Simulation summary

[r2SCAN+rVV10] α-cristobalite SiO2(101) with 4.9 single silanols per nm², band of the antisymmetric Mo-Cl stretch of Cl bonded to Mo (the lower in wavenumber of 2 such; one mode per cell) at the reacting site before the step O-MoCl4* + AlEt3 → O-MoEtCl3* + AlEt2Cl (earlier: MoCl5 binds at O-H and loses Cl as HCl), 1.6 nm² cell (remark: not checked against measurements; less sure, as it couples to atoms that were held): IR intensity per cell with the field normal to the surface = 6.4 km/mol